First-principles data

Cu₂AgAuGa₄O₈ (space group #12)
functional: PBE0+SOC
mixing energy relative to AgAu₃Ga₄O₈ and Cu₃AgGa₄O₈ in the R-3m structure: 0.867 meV per atom